formula & symmetry & system & method & remark & substitution energy [eV] \\
\hline
Li2InAlSe4 & I-42m & Pb substituting for In, 1 in 4 & HSE & doubtful: it includes the strain energy of another functional's geometry & 1.48 \\
MgNiAu₆ & P4/mmm, #123 & point defect Al_Mg, 1 of 4 replaced & HSE & - & 0.67 \\
W3MoSSe7 & Pm & As substituting for Se (site 6 of 7), 1 in 14 & HSE & doubtful: it includes the strain energy of another functional's geometry & 1.69 \\
NaH₃N₂C₂O₃ & P2₁/m, #11 & point defect P_O (site 1 of 3), 1 of 12 replaced & r²SCAN+D4 & - & 3.86 \\
Y3Au2Al3 & P31m & Pd substituting for Au, 1 in 6 & r²SCAN & - & -0.12 \\
CsLi₂BiBr₆ & R-3, #148 & point defect Ni_Li, 1 of 6 replaced & PET-OMat-S (machine-learned potential) & - & 3.44 \\
NbAu2 & P6/mmm & Al substituting for Nb, 1 in 9 & r²SCAN+SOC & doubtful & 0.77 \\
Ca₅MgGa₂ & Fmmm, #69 & point defect Cd_Ca (14-fold site), 1 of 20 replaced & LDA & doubtful: it includes the strain energy of another functional's geometry & -0.01 \\
Ni3Ti-type TiPd₃ & - & point defect Na_Ti (site 2 of 2), 1 of 12 replaced & PET-MAD-S 1.6 (machine-learned potential) & - & 1.14 \\
Sr₂CrNbO₆ & C2/m, #12 & point defect S_O (5-fold site), 1 of 18 replaced & r²SCAN & not the ground state & 4.25 \\
PdIn & Pm-3m, #221 & point defect Sn_Pd, 1 of 16 replaced & PET-OMat-S (machine-learned potential) & - & 2.02 \\
hexagonal Mn₃Ge & P6₃/mmc, #194 & point defect Sc_Mn, 1 of 18 replaced & MACE-MPA-0 (machine-learned potential) & - & -0.12 \\